First-principles data

formula  case  functional  remark  migration barrier at a hydrostatic volumetric strain of -1.5% [eV]  migration barrier at a hydrostatic volumetric strain of +1.5% [eV]  diffusion barrier with -2% equibiaxial strain applied in the (001) plane (most favourable orientation) [eV]  diffusion barrier with +2% equibiaxial strain applied in the (001) plane (most favourable orientation) [eV]  lowest migration barrier over all orientations with uniaxial stress along [110] giving -1% strain [eV]  lowest migration barrier over all orientations with uniaxial stress along [110] giving +1% strain [eV]
periclase (MgO)  vacancy-mediated scandium diffusion on the magnesium sublattice, path: the lowest for long-range travel, charge -1  r²SCAN  a rival form or path lies close; not checked against measurements  3.052  2.931  2.950  2.688  2.955  2.798